DFT results

LAK on r2SCAN geometries predicts that an In atom (bonded to 5 O at 2.04 to 2.38 Å) in low-density a-InGaZnO4 (ρ = 5.24 g/cm³) (defect-free, quenched sample 8) (remark: such values missed their lab check, which had only other elements; a learned potential made the glass) has a ¹¹⁵In NQCC (C_Q) of -159 MHz.